Calculated properties

Calculations on TcAgO3 in R-3c, No. 167 with DFT-r2SCAN yield a volume of 11 Å³/atom.